First-principles data

compound; symmetry; case; method; theoretical band gap [eV]
digold trisulfide; Fdd2; start: r²SCAN; GW (G0W0 from r2SCAN); 2.04
MgZn4Te5; I-4; -; G0W0 with spin-orbit coupling; 2.48
Ag2SnTeSe2; Cmc2_1; -; HSE06+D3; 0.86
Mo6FeNi3N2; P21; -; r2SCAN; 0.00